Computed values

gaseous Zr(SiH3)(NMe2)3⁻, doublet, anion of: tris(dimethylamido)(silyl)zirconium | ωB97X-D3(BJ) | Zr–Si distance: 2.738 Å | smallest zirconium–nitrogen internuclear separation (central atom to ligand): 2.092 Å | longest Zr(center)–N(ligand) distance: 2.108 Å | smallest nitrogen–zirconium–nitrogen angle: 106 deg | largest N–Zr–N bond angle: 115 deg | minimum bond angle θ(N–Zr–Si): 101 deg
gas-phase silylation reaction ZrF4 + SiH2Cl2 → Zr(SiHCl2)F3 + HF | ωB97X-D3(BJ) (remark: an atom bridges the metal and another atom in the product) | new Zr–Si bond length in the first product: 2.68 Å | Mayer bond order of the new Zr-Si bond in the first product: 0.74 | Hirshfeld charge of Zr in the first product: 0.79 e